DFT results

Q: What does rVV10 give for a nanosheet of monoclinic Co₂TeO₃Cl₂ (P2₁/m) (number of layers: 2)?
A: The ionisation energy is 6.41 eV.